Simulation summary

crystal; space group; system; method; remark; highest-frequency Γ mode without LO–TO splitting [cm^-1]
trigonal TiSnS₄; #164; +2.4% biaxial strain in the (0001) plane, other dimensions held; DFT (LDA); without LO-TO splitting; 360
trigonal Ga₂AlAs₃; #156; -; GFN1-xTB (tight binding); without LO-TO splitting; 328